Q: What does rVV10 give for C18H12N2Te2 (C2)?
A: The cell volume per atom is 11.3 Å³ per atom.

Task: estimate the MACE-MPA-0 (machine-learned potential) result for Mn4NbPtC2 (manganese niobium platinum carbide) (Immm).
Answer: cell volume per atom 11.1 Å³ per atom